First-principles data

Calculations on Sc2Co in I4/mcm with vdW-DF2 yield a total magnetic moment per atom of 0.00 μB per atom.
With optB88-vdW, we obtain for MnPSe3 in R-3 (remark: in its own antiferromagnetic order) a total magnetic moment per atom of 0.00 μB per atom.